{"formula": "monoclinic ZrO2", "sg": "P21/c", "case": "Ge on Zr's site, charge -1, spin 1/2, about C1 symmetry, nucleus: Zr with 7 O at 2.04 to 2.28 Å, 3.65 Å from the atom with the most spin", "xc": "r²SCAN on HSE06 geometries", "remark": "this charge is never the stable one; the isotropic part is numerically unsure by about 3 MHz; the isotropic part lacks core polarization; in a test radical the isotropic part was over 25% off the all-electron value", "a_iso(⁹¹Zr) [MHz]": -6.30}
{"formula": "ordered Hf₀.₅Zr₀.₅O₂", "sg": "Pc, #7", "case": "oxygen interstitial next to a hydrogen interstitial defect, polar orthorhombic phase, Hf and Zr in alternate (001) planes, charge 0, spin 1/2, about C1 symmetry, nucleus: Zr with 8 O at 2.08 to 2.25 Å, 2.23 Å from the atom with the most spin", "xc": "PBEsol on HSE06 geometries", "remark": "this charge is never the stable one; the isotropic part is numerically unsure by about 3 MHz; the isotropic part lacks core polarization", "a_iso(⁹¹Zr) [MHz]": 10.2}